DFT results

Crystal & Space group & System & Functional & Remark & Result \\
\hline
Ni₂AsSe₂ & P6₃/mmc & - & r2SCAN+D3(BJ) & - & density of states within about 0.2 eV of the Fermi energy 0.450 states/eV per atom \\
HfZrCS (11-20) & R3m & d_slab = 5.0 Å & r2SCAN+rVV10 & - & density of states within about 0.2 eV of the Fermi energy 0.438 states/eV per atom \\
TiRuRhZn & P4mm & - & r2SCAN meta-GGA & - & density of states within about 0.2 eV of the Fermi energy 0.485 states/eV per atom; ⟨v_F⟩ 4.257 10⁵ m/s \\
MnSnSb₂O₈ (010) & Cmmm & d_slab = 10.2 Å & DFT (PBEsol) & not the ground state & density of states within about 0.2 eV of the Fermi energy 0.193 states/eV per atom; spin polarization near E_F 65.17 %; largest on-site spin moment 3.907 μ_B \\
Au₂Cu₃InSn₆ (10-10) & P-3m1 & d_slab = 7.4 Å & DFT (PBEsol) & doubtful & density of states within about 0.2 eV of the Fermi energy 0.400 states/eV per atom \\
CmO₂ (111) & Fm-3m & d_slab = 9.3 Å & r2SCAN meta-GGA & doubtful & density of states within about 0.2 eV of the Fermi energy 0.523 states/eV per atom; spin polarization near E_F 100 % \\
TiTaSb (001) & I4/mmm & d_slab = 7.1 Å & vdW-DF-cx & - & density of states within about 0.2 eV of the Fermi energy 0.727 states/eV per atom \\
Ti₃Se & Cmcm & - & r2SCAN meta-GGA & - & density of states within about 0.2 eV of the Fermi energy 0.707 states/eV per atom \\
ZrMoN (101) & P4/nmm & d_slab = 11.8 Å & optB88-vdW & - & density of states within about 0.2 eV of the Fermi energy 0.616 states/eV per atom \\
Co₂PtPd (110) & P4/mmm & d_slab = 9.3 Å & r2SCAN meta-GGA & - & density of states within about 0.2 eV of the Fermi energy 0.853 states/eV per atom; spin polarization near E_F -67.00 %; largest on-site spin moment 2.243 μ_B \\
VCu2 & - & (101) film, about 10 Å thick ({331} on the underlying cubic axes), with Au for the outermost Cu & r2SCAN meta-GGA & - & density of states within about 0.2 eV of the Fermi energy 0.775 states/eV per atom; spin polarization near E_F -0.66 %; largest on-site spin moment 1.419 μ_B \\
Ba₃Ag₄Sn₂ & C2/m & - & HSE06 hybrid DFT & - & density of states within about 0.2 eV of the Fermi energy 0.413 states/eV per atom \\
V₂IrC (11-20) & P6₃/mmc & d_slab = 7.1 Å & DFT (PBEsol) & - & density of states within about 0.2 eV of the Fermi energy 0.807 states/eV per atom \\
ZrAuZn₂ & F-43m & - & HSE06 hybrid DFT & - & density of states within about 0.2 eV of the Fermi energy 0.302 states/eV per atom; ⟨v_F⟩ 7.658 10⁵ m/s \\
Hf₆Fe₅Co (001) & Immm & d_slab = 13.2 Å & r2SCAN meta-GGA & - & density of states within about 0.2 eV of the Fermi energy 0.565 states/eV per atom; spin polarization near E_F -2.85 % \\
RuRh₂ (11-20) & P-3m1 & d_slab = 4.0 Å & BLYP & - & density of states within about 0.2 eV of the Fermi energy 1.645 states/eV per atom \\
Au5Ag4 & I4/mmm & (100) surface, 13.0 Å film & HSE06 hybrid DFT & doubtful & density of states within about 0.2 eV of the Fermi energy 0.186 states/eV per atom \\
HfGaAl & P4/nmm & (100) surface, 5.8 Å film & r2SCAN meta-GGA & doubtful & density of states within about 0.2 eV of the Fermi energy 0.691 states/eV per atom \\
TiNbC & R3m & - & DFT (PBEsol) & - & density of states within about 0.2 eV of the Fermi energy 0.731 states/eV per atom; ⟨v_F⟩ 3.333 10⁵ m/s \\
SrAg2SbAs & P4/nmm & - & r2SCAN+SOC & doubtful & density of states within about 0.2 eV of the Fermi energy 0.404 states/eV per atom \\
Fe4CoAl & P4/mmm & (110) surface, 7.9 Å film & DFT (PBEsol) & - & density of states within about 0.2 eV of the Fermi energy 0.913 states/eV per atom; spin polarization near E_F -42.22 %; largest on-site spin moment 2.694 μ_B \\
BaNiGa₃ & I4mm & - & GAM & - & density of states within about 0.2 eV of the Fermi energy 0.662 states/eV per atom \\
HfIrCoIn & F-43m & (110) surface, 6.7 Å film & PBEsol+SOC & - & density of states within about 0.2 eV of the Fermi energy 0.739 states/eV per atom; largest on-site spin moment 0.435 μ_B; largest orbital moment magnitude on any atom 0.028 μ_B \\
Fe₂Co₃Ga (10-10) & P-3m1 & d_slab = 3.4 Å & HSE06 hybrid DFT & - & density of states within about 0.2 eV of the Fermi energy 0.158 states/eV per atom; spin polarization near E_F 35.97 %; largest on-site spin moment 3.338 μ_B \\
Zr₂Se & P6₃/mmc & - & DFT (PBEsol) & - & density of states within about 0.2 eV of the Fermi energy 0.534 states/eV per atom \\
Sc₂PdSi₂ (100) & P4/mbm & d_slab = 12.6 Å & r2SCAN meta-GGA & - & density of states within about 0.2 eV of the Fermi energy 0.595 states/eV per atom \\
Ti4AuIn3 & P4/mmm & - & r2SCAN meta-GGA & - & density of states within about 0.2 eV of the Fermi energy 0.802 states/eV per atom \\
LaSc₂Ga₄ (001) & Immm & d_slab = 8.8 Å & SG4 & - & density of states within about 0.2 eV of the Fermi energy 0.551 states/eV per atom \\
MgY₂Cu₂ (100) & P4/mbm & d_slab = 3.8 Å & r2SCAN meta-GGA & doubtful & density of states within about 0.2 eV of the Fermi energy 0.748 states/eV per atom \\
Sc₅SbSe₄ (100) & Immm & d_slab = 11.0 Å & r2SCAN meta-GGA & - & density of states within about 0.2 eV of the Fermi energy 0.602 states/eV per atom \\
In₂Te & C2/m & - & PBEsol+D3(BJ) & - & density of states within about 0.2 eV of the Fermi energy 0.412 states/eV per atom \\
In2AuCoSb2 & R-3m & - & HSE06 hybrid DFT & - & density of states within about 0.2 eV of the Fermi energy 0.374 states/eV per atom \\